First-principles data

Q: What does DFT-r2SCAN give for Sn-site Sb neighboring Sn-site In (SbSn–InSn) in rutile tin(IV) oxide [#136] (charge 0, atom: In with 6 O at 2.11 to 2.19 Å, part of the defect)?
A: The Bader charge of In (ground state) is 2.02 e.

Task: estimate the DFT-r2SCAN result for a N-site vacancy neighboring Ga-site In (VN–InGa) in α-gallium mononitride (charge +1, atom: In with 3 N at 2.15 to 2.16 Å, part of the defect) (remark: the vacancy's electrons may be shared out unevenly).
Answer: Bader charge of In (ground state) 1.00 e

Task: estimate the DFT-r2SCAN result for O-site N neighboring O-site F (NO–FO) in c-diindium trioxide (charge 0).
Answer: Bader charge of In (one atom 3.2 Å from the defect's centre) 1.94 e, Bader charge of In (one atom 3.3 Å from the defect's centre) 1.95 e, Bader charge of O (one atom 4.0 Å from the defect's centre) -1.28 e and Bader charge of O (one atom 4.3 Å from the defect's centre) -1.29 e

Task: estimate the DFT-r2SCAN result for In-site Zr (ZrIn) in cubic indium monophosphide [#216] (charge +1, atom: In with 4 P at 2.55 to 2.60 Å, 4.2 Å from the defect).
Answer: Bader charge of In (ground state) 0.82 e and change in the Bader charge of In (from the perfect crystal) 0.00 e

Task: estimate the r2SCAN (VASP) result for In_Si at the ESF on the (111) plane in elemental silicon [#227] (charge 0, with its carrier, as in a heavily doped crystal).
Answer: Bader charge of In (on the site nearest the fault plane) 0.3 e, shortest In-Si distance (on the site nearest the fault plane) 2.504 Å, displacement of In off its site (on the site nearest the fault plane) 0.01 Å, Bader charge of In (far from the fault) 0.2 e, shortest In-Si distance (far from the fault) 2.513 Å and displacement of In off its site (far from the fault) 0.01 Å

Q: What does r2SCAN (VASP) give for In_Al at the (111) intrinsic stacking fault in aluminium antimonide [#216] (charge 0)?
A: The Bader charge of In (on the site nearest the fault plane) is 0.5 e, the shortest In-Sb distance (on the site nearest the fault plane) is 2.807 Å, the displacement of In off its site (on the site nearest the fault plane) is 0.01 Å, the Bader charge of In (far from the fault) is 0.5 e, the shortest In-Sb distance (far from the fault) is 2.801 Å and the displacement of In off its site (far from the fault) is 0.00 Å.

Q: What does r2SCAN+rVV10 give for one In atom on suspended single-layer 1H-MoTe₂ with one O substituting for Te on the upper side (where it lands from above)?
A: The Bader charge of In is 0.72 e, the Hirshfeld moment of In is 0.01 μB, the net spin moment is 1 μB and the shortest In-O distance is 2.24 Å.

Q: What does DFT-r2SCAN give for Ga-site vanadium in indium gallium zinc oxide [#10] (Ga and Zn ordered in rows, charge +2)?
A: The Bader charge of In (one atom 3.6 Å from the defect's centre) is 1.95 e and the Bader charge of O (one atom 3.9 Å from the defect's centre) is -1.29 e.